Computed values

| Crystal | Case | Method | Remark | Absolute IR intensity A per cell (E ∥ surface, both directions summed) [km/mol] |
|---|---|---|---|---|
| Q³ α-cristobalite SiO2(101) surface (4.9 SiOH nm⁻²) | band of the O-H stretch of weakly hydrogen-bonded OH bonded to Hf (one mode per cell) at the reacting site after the step O-Hf(C5H5)(NMe2)(OH)* + H2O → O-Hf(C5H5)(OH)2* + HNMe2 (earlier: HfCp(NMe2)3 binds at O-H and loses NMe2 as HNMe2, then H2O replaces the grafted group's NMe2 with OH, releasing HNMe2), simulation cell of 1.6 nm² | DFT (PBEsol) | not checked against measurements; the product may have lower forms; rough, from few k-points | 370 |